interstitial O near the interface of HfO2 on Si(001), 0.6 Å into the Si from interface 1, the upper (001) face of Si against HfO2, bonded to 2 Si at charge 0, bonded to 1 Hf + 1 Si at charge -2
functional: HSE
remark: one site in one model; shallow levels aren't counted
Fermi-level-independent charge state within the band gap of Si: 0.00 e

interstitial O near the interface of ZrO2/SiO2 on Si(001), 2.4 Å into the amorphous SiO2 from interface 3, the second interface of SiO2 with ZrO2, bonded to 2 Si at charge 0, bonded to 2 Si at charge -2
functional: HISS
remark: one site in one model; shallow levels aren't counted
Fermi-level-independent charge state within the band gap of Si: -2 e

a Si dangling bond (backed by two Si and one O) with added H near the interface of Al2O3/SiO2 on Si(001), 0.6 Å into the Si from interface 1, the upper (001) face of Si against SiO2
functional: HISS
remark: one site in one model; shallow levels aren't counted; a lower structure may be missing
Fermi-level-independent charge state within the band gap of Si: 0.00 e

Cl-decorated N dangling bond at an Si–N–Si site close to the Si$_{4}$O$_{5}$N$_{2}$-on-Si(001) interface, 4.5 Å into the amorphous Si4O5N2 from interface 2
functional: HISS
remark: one site in one model; shallow levels aren't counted; a lower structure may be missing
Fermi-level-independent charge state within the band gap of Si: 0.00 e